Formula; System; Theory; Remark; Shortest distance from the molecule's O to the surface's Al [Å]; Shortest distance from the molecule's Hf to the surface's O [Å]; Elongation of the molecule's most stretched Hf-O bond on adsorption [%]; Net Bader charge of the adsorbed molecule [e]
bare noncrystalline Al₂O₃; methoxo(methyl)bis(methylcyclopentadienyl)hafnium adsorbed, 1.11 nm² surface unit cell; r2SCAN+rVV10; "one patch of a glass that a learned potential made; the adsorbed molecule has a nearly broken bond"; 1.77; 2.19; 20; -0.10